Simulation summary

| compound | system | method | remark | Hirshfeld moment on Zr [μ_B] | spin moment of the whole cell (N↑ − N↓) [μ_B] |
|---|---|---|---|---|---|
| single Zr atom on freestanding 1T-TiS₂ monolayer with one S vacancy in the top S layer | adsorption geometry, approach from the underside | r2SCAN+rVV10 | the spin state depends on the k-mesh; the atom pulls one of the sheet's from its place | 0.67 | 0.61 |